First-principles data

Calculations on YbPaOs2 in Fm-3m with r2SCAN yield a volume of 19.5 Å³ per atom.
Calculations on Ag3Cu3Au2S4 in R-3m with r2SCANh yield a volume of 20.0 Å³ per atom.